crystal; system; method; bond length d_Ge–Br in the product for the bond formed in the reaction [Å]; bond length d_Ge–H in the product for the bond formed in the reaction [Å]
Ge(111) with a monolayer of Br (one on each outermost Ge atom); etch step (*Ge)3GeBr + HBr(g) → (*Ge)2GeBr2 + *GeH (HBr breaking the Ge-Ge back bond), 1.25 nm² cell; r2SCAN+rVV10; 2.29; 1.55